Computed values

Crystal, Case, Theory, Remark, Result
"Si(111), with one Cl on each top Si atom", "F atom (bonded to Si of the surface; F-surface Si 1.60 Å) of reacted ClF3 (split into Cl (on Si), 2 × F (on Si) and Cl2FSi (with Cl2Si from the slab, with no bond to the surface)), coverage 0.87 per nm²", r²SCAN ΔSCF on r²SCAN+rVV10 geometries, other products may be lower, "F 1s BE (vs. E_vac of the adsorbate-free surface, one-point calibration to experiment) 690.91 eV"
fluorinated monoclinic HfO₂(1̄11) with a surface F density of 18.3 × 10¹⁴ cm⁻², "surface F atom (bonded to 2 Hf, and to Zr of the adsorbate; 0.8 Å below the adsorbate-free surface's top heavy atom) beside intact adsorbed ZrCl4, at a coverage of 0.76/nm²", r²SCAN ΔSCF on r²SCAN+rVV10 geometries, "its lab check passed, but had no case like this; the surface is metastable, as it has a lower form; partly dissociated, with a bond stretched by over 18%", "F 1s BE (vs. E_vac of the adsorbate-free surface, one-point calibration to experiment) 692.60 eV"
bare Rh(111) slab, "F atom (bonded to 3 Rh of the surface; one of 2 alike) of the adsorbed product of the step WF5* → WF4* + F* (earlier: WF6 dissociates at its bond to F), at a coverage of 1.01/nm²", r²SCAN ΔSCF on r²SCAN+rVV10 geometries, "its lab check passed, but had no case like this; the product may have lower forms", BE(F 1s) relative to the Fermi edge with single-line experimental calibration 682.65 eV
Si₄O₅N₂ on (001)-oriented Si, added F atom (bonded to 1 Si at 1.62 Å; 0.6 Å into the Si from the interface) at a regular Si-Si bond with added F (charge 0; spin moment 1 μB; 0.9 Å into the Si from the interface) in a stack, r²SCAN ΔSCF on HSE06 geometries, atoms' shifts narrowly missed their lab check; one small model of the interface; the mean of any spin-split line; a bond of the stack has broken, Si-VBM-referenced F 1s binding energy E_b with single-line calibration to experiment 685.60 eV